{"formula": "a 6-atom Ta cluster on bare TiN(100)", "case": "lowest form found, unreacted with the surface", "xc": "RPBE", "remark": "the same calculation in r2SCAN+rVV10 missed its lab check; a larger cell may hold a lower, longer shape; the program warned about an electronic state", "single-atom removal energy, referenced to an isolated adatom on the surface [eV]": 2.85}